Simulation summary

Ge_C-Cᵢ in cubic diamond (C) (charge -1, Cs symmetry, local vibrational mode: the 5th highest of 5 found about its light atoms, mostly of atoms other than the defect's C) was studied in DFT (r2SCAN) (remark: the defect has a further local mode, which wasn't calculated), where its squared amplitude of the mode's normalized mass-weighted eigenvector on one C atom 1.40 Å from the defect's C equals 0.25, its squared amplitude of the mode's normalized mass-weighted eigenvector on one C atom 1.38 Å from the defect's C equals 0.14, its largest single-atom fractional contribution to the kinetic energy of the mode among 3 nearby carbon atoms equals 0.14, its squared amplitude of the mode's normalized mass-weighted eigenvector on one C atom 1.32 Å from the defect's C equals 0.10, its fractional contribution of a nearby carbon atom to the kinetic energy of the mode (2nd highest of 3 such contributions) equals 0.06 and its proportion of the vibrational mode's kinetic energy localised on the carbon of the defect equals 0.04.
Within DFT (PBEsol), the band of the As-H stretch of AsH bonded to three Ga (6 modes per cell) on GaAs(110) with OH and H coadsorbed one per site on all first-layer Ga and As atoms respectively (1.4 nm² cell) (remark: not checked against measurements) is found to have an infrared intensity I_⊥ (per cell, field perpendicular to the surface plane) of 12 km/mol.
Within B3LYP-D4/C-PCM, the second activated complex formed as H₃PO₄ splits the silicon–oxygen bond of Si(OH)₃-OSi(OH)₃ (a cluster mimicking SiO₂) in aqueous solution (4 further explicit waters, etchant at 1 mol/L, associative path; at this point: Si-O breaks and 4 H transfers) is found to have a length of the Si–O bond to the leaving group of 1.923 Å and a magnitude of the unstable-mode frequency of 592 cm-1.
AlN (P63mc) with Si on 6.25% of the Al sites (3.0×10²¹ cm⁻³) (periodic array of neutral dopants, at the undoped r2SCAN lattice, site symmetry 3m) was studied in DFT (r2SCAN) (remark: not checked against measurements; another form is close in energy, and other methods may prefer it), where its mean nearest-neighbour distance of silicon equals 1.763 Å, its distance from Si to its closest neighboring atom equals 1.749 Å, its largest distance from Si to a nearest neighbor equals 1.803 Å, its off-site displacement of the silicon atom equals 0.02 Å, its average bond length of the replaced host atom before doping equals 1.891 Å and its average linear lattice strain if the cell were allowed to relax equals -0.014 %.
The Al_Si defect in cubic NiSi₂ in Fm3̄m was studied in RPBE on r²SCAN geometries (remark: not checked against measurements), where its solution energy of Al relative to bulk Al and bulk Si equals -0.73 eV.
Within BEEF-vdW on rev-vdW-DF2 geometries, an ordered monolayer of the thiol C7H8S (R-SH → RS* + H*, R = benzyl, H* on a surface anion) on bare anatase TiO2(101) (5.17 molecules per nm², 2 per cell) (remark: this kind of calculation missed its lab check; such changes were mostly too negative; protons moved, so the layer isn't quite the equation's product) is found to have a surface-dipole contribution to the work function change on coating (vacuum-level step, no band bending) of -1.19 eV.
Sn_Hf-Sr_Hf in monoclinic HfO₂ (charge -1, spin 1/2, about C1 symmetry, nucleus: Hf with 7 O at 1.98 to 2.33 Å, 2.19 Å from the atom with the most spin) was studied in PBEsol on HSE06 geometries (remark: this charge is never the stable one; the isotropic part lacks core polarization), where its ¹⁷⁷Hf isotropic hyperfine parameter a_iso equals -15.7 MHz and its dipolar ¹⁷⁷Hf hyperfine coupling constant T (A∥ = a_iso + 2T) equals -0.70 MHz.
Within r²SCAN+rVV10, antipolar orthorhombic (Pbca) ZrO2 with Ge on 3.12% of the cation sites and Sn on 3.12% of the cation sites (stress-free, one quasi-random Zr30GeSnO64 cell) is found to have a cell volume normalized per cation site of 33.43 Å3.
Within DFT (r2SCAN), As_Ga substitutional defect at a 90° Shockley partial with P core in cubic GaP in F4̄3m (Burgers vector 1/6⟨112⟩, line along ⟨110⟩, glide plane (111), core structure: glide set, with the double-period reconstruction, one defect per 15.4 Å of line) (remark: not checked against measurements) is found to have a charge transition level ε(+2/+1) in the bulk, relative to the VBM of 0.43 eV and a charge transition level ε(+1/0) in the bulk, relative to the VBM of 0.87 eV.
Within ωB97M(2) with measured sublimation enthalpies, the reaction Ni(Me-amd)2(g) + 2 Al(CH3)3(g) → Ni(s) + 2 Al(Me-amd)(CH3)2(g) + C2H6(g) (Me-amd: N,N'-dimethylacetamidinate) (remark: the same calculation in ωB97M-V missed its lab check) is found to have a heat of reaction at 298 K (ΔH) of -3.87 eV.
Al_Ga-Ca_Ga in beta-Ga₂O₃ (charge 0, spin 1/2, on the Ga site with 6 O at a mean 2.00 Å and the Ga site with 6 O at a mean 2.00 Å, about C1 symmetry, nucleus: Ga with 4 O at 1.81 to 1.92 Å, 1.92 Å from the atom with the most spin) was studied in hybrid DFT (HSE06) (remark: the isotropic part lacks core polarization), where its isotropic hyperfine parameter a(⁶⁹Ga) equals -70.0 MHz and its dipolar hyperfine coupling T(⁶⁹Ga) (A∥ = A_iso + 2T) equals 1.91 MHz.
Within r²SCAN with half a core hole, an O atom (neighbours Ga at 1.84 Å (which has 4 O), Ga at 2.08 Å (5 O), In at 2.18 Å (6 O)) in amorphous In-Ga-Zn-O (In:Ga:Zn = 1:3:2) (defect-free, quenched sample 6, 1 eV broadening, energy scale calibrated to ZnO's measured peak) (remark: not checked against measurements; a learned potential made the glass) is found to have an oxygen K-edge photoabsorption cross section at peak 1 of 2 of 1.28 Mb and a σ_peak (O K-edge, 2nd of 2 peaks) of 0.89 Mb.
Mn_Ga-Hᵢ in α-GaN (charge 0, spin 5/2, about C3v symmetry, nucleus: H with 1 N at 1.01 Å and 1 Mn at 1.90 Å, part of the defect, 1.9 Å from the atom with the most spin) was studied in PBEsol on HSE06 geometries, where its A_iso(¹H) equals -3.40 MHz, its axial component b of the ¹H hyperfine tensor (with A∥ = a + 2b) equals 12.4 MHz and its spin-up minus spin-down electron count in the atom's Voronoi cell equals 0.139 electrons.
Within optB88-vdW//rev-vdW-DF2, the reaction NH3* → NH2* + H* on Ir(111) precovered with 1.9 (Cp) per nm² (1.61 nm² cell) (remark: not checked against measurements; the layer rearranges into a lower form than its reference; the layer has a lower arrangement that the search missed) is found to have a reaction energy at infinite separation of the adsorbed species of 0.26 eV.
a dangling bond on a Si atom bonded to three N, with S added, near the interface of SiO₂ on Si₃N₄ (6.8 Å into the amorphous Si3N4 from interface 1) was studied in TASK (remark: one site in one model; a metastable level in HSE06; the glass itself may hold the carrier; a lower structure may be missing; the passivant also bonds to other atoms; the passivant doesn't stay bonded at the defect; the defect moves or rebonds away from this site; its rebonding leaves an atom further out short of a bond; the same calculation in HSE06 missed its lab check), where its thermodynamic charge-state transition energy (+3/+2) measured from the valence band top of amorphous Si₃N₄ equals 0.00 eV.
Mg_Al-Y_Al in wurtzite AlN (in its lowest form at each charge) was studied in DD-r²SCAN (remark: not checked against measurements), where its E(0/+1) - E_VBM equals 0.58 eV, its ∂(ε(+1/0) − E_VBM)/∂P equals -3 meV/GPa and its pressure coefficient of the (+1/0) transition level relative to the conduction band, as depth below the CBM equals 47 meV/GPa.